Compound  Symmetry  System  Functional  Remark  Result
tetragonal P4mm PbZr0.5Ti0.5O3(001) ferroelectric capacitor with Ir(001) electrodes under short-circuit boundary conditions  -  16 cation planes thick, ending in (Zr,Ti)O2 below and PbO above, ordered alloy, fcc Ir strained to fit the film, abrupt single-domain model, polarized toward the top interface, at the interface that the polarization points away from  r2SCAN+rVV10  not checked against measurements  film–electrode spacing, measured from the outermost cations to the first electrode plane 2.35 angstrom; interface-plane rumpling on the electrode side 0.00 angstrom; net charge of the nearer electrode half by Bader partitioning, normalised to interface area 1.77 e/nm²; Bader atomic charge averaged over the film's outermost O atoms -1.14 e; max. height of film O above the film's terminating cation layer 0.32 angstrom
(101) surface of α-cristobalite SiO2 with 4.9 Q³ silanols per nm²  -  reaction O-Pd(acac)* + HCOOH → O-Pd(O2CH)* + Hacac (co-reactant's ligand exchange; following O-H* + Pd(acac)2 → O-Pd(acac)* + Hacac; the grafted Pd is bonded to one O and one OH of the surface), 1.63 nm² supercell  transition-state theory on RPBE//r2SCAN+rVV10  r2SCAN+rVV10 missed its lab check on barriers  log10 of the rate constant (s⁻¹) for reaction from the adsorbed state at 300 °C 2.5; log10 of the rate constant (s⁻¹) for reaction from the adsorbed state at 400 °C 4.1
aqueous cleavage of the Si-Si bond of SiH2-SiH2 in the ring SiH2(SiH2)4 (a cluster model of amorphous silicon) by water  -  +3 explicit H2O, pure H2O, direct, no adduct  ωB97M-V/SMD//B3LYP-D4  this method missed its lab check  contribution of the gas-phase electronic energy to Δ‡G at T = 25 °C 134.7 kJ/mol; solvation contribution to the Gibbs free energy of activation (implicit solvent, 25 °C) -59.7 kJ/mol; ΔZPVE term in ΔG‡ (25 °C) -4.6 kJ/mol; thermal enthalpy contribution to the Gibbs free energy of activation at 25 °C -1.1 kJ/mol; −TΔS‡ at 25 °C 46.9 kJ/mol
indium gallium oxide (amorphous, 1 In per 5 Ga)  -  Ga atom (bonded to 6 O at 1.80 to 2.23 Å), pristine structure from quench run 5  r²SCAN  such values missed their lab check; a learned potential made the glass  ⁷¹Ga quadrupole coupling C_Q (eQV_zz/h) -38.2 MHz; asymmetry parameter η of the electric field gradient tensor 0.19
amorphous In-Ga-Zn oxide (In:Ga:Zn = 2:1:1)  -  O atom (bonded to 3 In and 1 Zn; 3.07 Å from the defect) at an O vacancy holding two H (charge 0; as two H on metals; the missing O was bonded to 3 In; nearest metals In at 1.9 Å, In at 2.1 Å, In at 2.3 Å, In at 3.1 Å and Ga at 3.4 Å)  r²SCAN  not checked against measurements; a learned potential made the glass; with the core hole its sign may differ  initial-state O 1s core-level binding energy shift relative to the O average in the defect-free film -0.36 eV; initial-state O 1s core-level binding energy shift relative to the same atom in the defect-free structure -0.19 eV
Ru  No. 194  ordered alloy formed by replacing 1 out of every 16 Ru atoms with Be, neutral Ru15Be supercell, space group P-6m2, uniaxial tension along [0001], all other stress components relaxed  RPBE  not checked against measurements; earlier instabilities weren't tested; the pure host has one before its peak  theoretical tensile strength, taken at the first true-stress peak 30.1 GPa; ε_eng at peak tensile stress 12.5 %; change in ideal tensile strength relative to the pure host -24.3 %
cyclo[CCHCHCHCH] on the Al/Cu-terminated η2-CuAl(001) surface (b < c < a setting)  -  -  rev-vdW-DF2  -  net Bader charge of the adsorbate -1.46 e; ΔWF on adsorption, 1.23 nm² per adsorbate 0.00 eV; ω_max of the adsorbate (harmonic) 3125 1/cm
indium gallium oxide (amorphous, 3 In per 1 Ga)  -  O atom (of a hydroxyl; neighbours In at 2.18 Å (which has 6 O), In at 2.20 Å (6 O), In at 2.24 Å (6 O); H at 1.022 Å; 1.02 Å from the defect) at interstitial H (charge +1; as a hydroxyl; nearest metals In at 2.4 Å, In at 2.4 Å, In at 2.8 Å, In at 2.9 Å and In at 2.9 Å), 1 eV line broadening, absolute energy scale set by the measured peak of ZnO  r2SCAN with half a core hole  such values missed their lab check; a learned potential made the glass  X-ray absorption onset E_onset at the O K edge (0.25 Mb criterion) 532.86 eV; O K-edge XAS centroid (528–548 eV) 540.34 eV; O K-edge XANES peak energy (peak 1 of 2) 534.8 eV; absorption peak position E_peak at the O K edge (peak 2 of 2) 541.9 eV
hydroxylated (-111) face of monoclinic-phase HfO2 bearing 2.3 terminal and 2.3 bridging OH groups per square nanometer  -  C atom (bonded to 3 H and O; C-O 1.39 Å) of intact adsorbed Ti(OMe)4, at a coverage of 0.76/nm²  HSE06 ΔSCF on r2SCAN+rVV10 geometries  not checked against measurements; a bond of the surface opens  core-level C 1s binding-energy shift (relative to C bonded to 3 H and O in gaseous Ti(OMe)4) 0.71 eV
amorphous In-Ga-Zn-O (In:Ga:Zn = 2:3:1)  -  O atom (neighbours Ga at 1.82 Å (which has 4 O), Ga at 1.93 Å (5 O), In at 2.19 Å (5 O), Zn at 2.31 Å (5 O); 2.58 Å from the defect) at an O vacancy (charge +2; the missing O was bonded to 2 In, 1 Ga and 1 Zn; nearest metals In at 2.3 Å, Zn at 2.3 Å, In at 2.9 Å, Ga at 2.9 Å and Ga at 3.4 Å)  LAK on r2SCAN geometries  such values missed their lab check; a learned potential made the glass  NQCC C_Q for ¹⁷O -2.89 MHz; asymmetry parameter η of the electric field gradient tensor 0.68
amorphous In-Ga-Zn-O (In:Ga:Zn = 3:2:1)  -  O atom (bonded to 1 In, 1 Ga and 1 Zn; 2.62 Å from the defect) at interstitial H (charge -1; as H on metal; nearest metals In at 1.8 Å, Ga at 2.5 Å, Zn at 2.7 Å, In at 3.0 Å and Ga at 3.1 Å)  HSE06 on r2SCAN geometries  such values missed their lab check; a learned potential made the glass; usually not the lowest form at this charge  NQCC C_Q for ¹⁷O 5.40 MHz
indium gallium oxide (amorphous, 2 In per 1 Ga)  -  O atom (bonded to 4 In; 3.61 Å from the defect) at interstitial H (charge +1; as a hydroxyl; nearest metals Ga at 2.4 Å, Ga at 2.4 Å, Ga at 2.4 Å, In at 2.8 Å and In at 2.9 Å)  HSE06 on r2SCAN geometries  such values missed their lab check; a learned potential made the glass; the sign means little, as η is near 1  NQCC C_Q for ¹⁷O 2.14 MHz
substrate-free ZrO2 film 6 cation layers thick, cut parallel to the (-111) plane of the monoclinic P21/c crystal  -  2 H2O per face per 44 Å² cell, with 2 Gd substituting Zr and 1 O vacancy in the same cell, dopants in the first cation layer  one-shot HSE06 on r2SCAN+rVV10 orbitals and geometries  not checked against measurements; sensitive to the arrangement of H; the k-mesh can miss a band edge; 4f levels left out  ionization potential (IP) at the face nearest the dopants 5.90 eV; E_vac − E_VBM at the far surface 7.36 eV; dopant-side electron affinity 0.75 eV; far-side electron affinity 2.22 eV; calculated band-gap energy (counting any surface states) 5.15 eV
CO on the hydroxylated MgO(111) surface (bridging OH, 13.1 per nm²)  -  1.09 intact molecules per nm²  r2SCAN+rVV10  -  net Bader charge of the adsorbate -0.01 e; vacuum energy level shift on adsorption 0.04 eV
surface reaction MoO2I2_ads → MoO2I_ads + I_ads on Mo(110) with 8.9 × 10¹⁴ cm⁻² of preadsorbed C  -  surface cell area 1.12 nm²  harmonic transition-state theory on optB88-vdW//rev-vdW-DF2  the same calculation in rev-vdW-DF2 missed its lab check on clean surfaces' barriers; the surface itself rearranges; the layer rearranges into a higher form than its reference, and a lower one may exist; the layer has a lower arrangement that the search missed; may include a further rebuilding of the surface  lg(k_rev/s⁻¹) at 300 °C, site-normalised, unit coverages 9.5
the reaction SiH2I2* → SiH2I* + I* on Si-terminated Mo3Si(110) precovered with 3.7 N(CH3)2 per nm²  -  1.35 nm² cell  harmonic transition-state theory on RPBE//rev-vdW-DF2  the layer rearranges into a higher form than its reference, and a lower one may exist; the search may have missed a lower arrangement of the layer; the reactant is unbound in this method, so this means little  log10(k1/s⁻¹), forward step, T = 200 °C 11.2; log10(k1/s⁻¹), forward step, T = 300 °C 11.4; log10(k1/s⁻¹), forward step, T = 400 °C 11.6
unterminated amorphous InGaZnO4  -  one impact of a neutral 35 eV Ar atom, normal incidence, impact parameters 0.86 Å to O (2.0 Å deep) and 1.02 Å to Zn (2.0 Å deep), slab at 0 K, depth measured from the topmost host atom, positive inward  r2SCAN molecular dynamics  one trajectory, not a mean; a learned potential made the glass  potential energy change at 1 fs -0.04 eV; potential energy change at 6 fs -0.06 eV; potential energy change at 11 fs 0.21 eV; potential energy change at 16.1 fs 2.78 eV; potential energy change at 21.7 fs 14.43 eV; potential energy change at 24.7 fs 19.07 eV
diamond cubic Si  Fd-3m  Ga on Si's site next to Te on Si's site, charge 0, spin 1/2, about C3v symmetry, nucleus: Ga with 3 Si at 2.37 Å and 1 Te at 2.72 Å, part of the defect, 4.32 Å from the atom with the most spin  r2SCAN on HSE06 geometries  the cell is far too small for this state; sensitive to the k-mesh  N↑ − N↓ in the atom's Voronoi cell 0.015 electrons
[Cu(C5H7O2)2(H2O)2](aq) + e⁻ ⇌ [Cu(C5H7O2)2]⁻(aq) + 2 H2O  -  ligand, in any protonation state: acetylacetonate  r2SCAN-D4/SMD//B3LYP-D4 with no outer waters and a literature proton hydration energy  the same calculation in ωB97M-V/SMD missed its lab check; the method's mean absolute error on like measurements is 0.26 V  E° vs SHE -0.68 V
indium zinc oxide (amorphous, 1 In per 5 Zn)  -  Zn atom (bonded to 4 O; 3.59 Å from the defect) at interstitial H (charge +1; as a hydroxyl; nearest metals Zn at 2.2 Å, Zn at 2.4 Å, Zn at 2.5 Å, Zn at 2.6 Å and Zn at 3.0 Å)  LAK on r2SCAN geometries  such values missed their lab check; a learned potential made the glass; includes a lasting rearrangement of the glass  ⁶⁷Zn C_Q -22.8 MHz
Mo diffusion along the Σ3 (112)[1-10] symmetric tilt grain boundary in bcc W  -  -  GGA-PBEsol  the same calculation in r2SCAN missed its lab check  ΔE for moving the solute from its most stable bulk W site to the segregation site (negative = downhill) -0.04 eV
4H-SiC  No. 186  Be atom occupying a C lattice site (BeC), 4H polytype, charge +3, spin 1/2, on the quasi-cubic site of C, about C1 symmetry, nucleus: Si with 3 C at 1.85 to 1.88 Å, with the most spin  HSE  the isotropic part lacks core polarization  ²⁹Si A-tensor principal component of least magnitude -119 MHz; median-magnitude eigenvalue of A(²⁹Si) -121 MHz; ²⁹Si HF tensor principal value Aii (largest in magnitude) -203 MHz
surface reaction HCl(a) → Cl(a) + H(a) over Si-terminated PtSi(011) (cell axes b < a < c) precovered by Pt at 7.6 per nm²  -  surface cell area 1.58 nm²  harmonic transition-state theory on r2SCAN+rVV10//rev-vdW-DF2  the same calculation in rev-vdW-DF2 missed its lab check on clean surfaces' barriers; the surface itself rearranges; the layer rearranges into a lower form than its reference; the layer has a lower arrangement that the search missed; the saddle has no imaginary mode on a rigid slab  lg(k_rev/s⁻¹) at 300 °C, site-normalised, unit coverages -2.1
the gas-phase protolysis TaH2Cp2F + HF → TaHCp2F2 + H2  -  -  transition-state theory with Eckart tunneling on ωB97M-V//ωB97X-D3(BJ)  this method missed its lab check on rates  log10 of the high-pressure-limit rate constant (cm³ molecule⁻¹ s⁻¹) at 100 °C -20.5; log10 of the high-pressure-limit rate constant (cm³ molecule⁻¹ s⁻¹) at 200 °C -19.0; log10 of the high-pressure-limit rate constant (cm³ molecule⁻¹ s⁻¹) at 300 °C -17.9; log10 of the high-pressure-limit rate constant (cm³ molecule⁻¹ s⁻¹) at 400 °C -17.2
Pd2In  No. 62  monocrystalline, zero surface specularity, mean over crystallographic orientations  RPBE + a Boltzmann size-effect model  not checked against measurements; its bulk resistivity comes from a calculation that missed its lab check  resistivity of a 5 nm wide square wire at 295 K 50.7 μΩ·cm; resistivity of a 10 nm wide square wire at 295 K 33.5 μΩ·cm; resistivity of a 20 nm wide square wire at 295 K 24.7 μΩ·cm; resistivity of a 50 nm wide square wire at 295 K 19.4 μΩ·cm
amorphous SiO2 between Ru(0001) electrodes with 1.1 more O per nm²  -  O atom (bonded to 1 Si at 1.57 Å and 1 La at 2.19 Å with an angle of 148°; bonded to the added La; 3.7 Å into the amorphous SiO2 from the electrode's outer plane) at La on Si's site (2.8 Å into the amorphous SiO2 from the electrode's outer plane) in a stack  PBEsol ΔSCF on r2SCAN geometries  atoms' shifts narrowly missed their lab check; one small model of the interface; the oxide's binding energies are probably too high  Fermi-level-referenced O 1s binding energy (calibrated with one measured line) 530.28 eV
amorphous In-Ga-Zn-O (In:Ga:Zn = 3:1:1)  -  O atom (of a hydroxyl; neighbours Ga at 1.92 Å (which has 6 O), Zn at 2.03 Å (5 O), In at 2.59 Å (6 O); H at 0.984 Å; 0.98 Å from the defect) at interstitial H (charge +1; as a hydroxyl; nearest metals Ga at 2.4 Å, Zn at 2.4 Å, Zn at 2.7 Å, In at 3.0 Å and In at 3.2 Å)  r2SCAN with half a core hole  such values missed their lab check; a learned potential made the glass  defect-induced shift of the same atom's O K-edge onset 2.10 eV; shift in the center of gravity of the O K-edge absorption relative to the same atom without the defect 1.37 eV
amorphous In-Ga-Zn-O (In:Ga:Zn = 1:3:2)  -  In atom (neighbours O at 2.02, 2.15, 2.15 and 2.61 Å; nearest metal Ga at 2.94 Å; 2.02 Å from the defect) with the most spin in its sphere at an O vacancy with one H 2.4 Å away (charge 0; as H on metal; the missing O was bonded to 2 In, 1 Ga and 1 Zn; the metals nearest to the vacant site are In at 2.0 Å, In at 2.1 Å, Ga at 2.2 Å, Zn at 2.5 Å and Zn at 3.6 Å)  LAK on r2SCAN geometries  not checked against measurements; a learned potential made the glass; the isotropic part lacks core polarization; this form is never the stable one in HSE06  a_iso(¹¹⁵In) 4646 MHz; principal hyperfine parameter Aii of ¹¹⁵In (smallest in magnitude) 4549 MHz; second-strongest principal hyperfine coupling to the indium-115 nucleus 4553 MHz; strongest principal hyperfine coupling to the indium-115 nucleus 4836 MHz
Fe_Ga defect near the interface between amorphous Al2O3 and the amorphous InGaZnO4 beneath it  -  a-InGaZnO4 side, 0.4 Å from interface 2, site with 5 O nearest neighbors  HISS  one site in one model  ε(+1/0) − E_VBM, a-InGaZnO4 1.25 eV
clean C54-TiSi2(001)  -  In atom (bonded to Si of the surface) of reacted InCl3 (split into In (on Si) and 3 × Cl (on Ti)), at a coverage of 0.64/nm²  r2SCAN ΔSCF on r2SCAN+rVV10 geometries  not checked against measurements; the thin slab distorts; the surface is metastable, as it has a lower form; other products may be lower  EB(In 3d5/2) + Φ(adsorbate-free surface) − EB(In 3d5/2 of In bonded to 3 Cl in gas-phase InCl3) -5.00 eV; indium 3d5/2 chemical shift (initial-state part, relative to indium bonded to 3 Cl in InCl3 vapour, after adding the work function of the surface without adsorbates) -2.41 eV; final-state (FS) term of the In 3d5/2 CLS (ref. In bound to 3 Cl in InCl3 gas, adsorbate-free surface WF added) -2.59 eV
amorphous HfAl2O5  -  one triplet O2 molecule, at one cell's bottleneck, centred 1.74 Å from the nearest atom of the undisturbed glass, closest contact O to Al 1.92 Å  rev-vdW-DF2 on r2SCAN+rVV10 geometries  not checked against measurements; a learned potential made the glass; bonds of the glass change; the search can miss sites where the gas takes an electron or reacts; for the intact gas, which may also react with the glass; what the saddle joins is unconfirmed; the gas is partly an ion, which semilocal DFT favours; some of the gas's spin passes to the glass; one of the path's saddles is unconfirmed, so the barrier may be too low; a lower path may be missing; the top is approximate, as no saddle converged  energy barrier for permeation from the gas phase to the highest saddle point on the most favourable path through the glass 4.19 eV; migration barrier from the lowest-energy site to the highest saddle point on the most favorable path through the glass 3.93 eV
SiH3CH3 on Ni/Si-terminated NiSi(111) with 1.9 dmap nm⁻² preadsorbed  -  1.54 nm² cell, dmap: 1-dimethylamino-2-propoxide  rev-vdW-DF2  an adsorbed state may be short-lived; the layer has a lower arrangement that the search missed  carbon–hydrogen bond length in the adsorbate 1.10 angstrom; carbon–silicon bond length in the adsorbate 1.87 angstrom; silicon–hydrogen bond length in the adsorbate 1.50 angstrom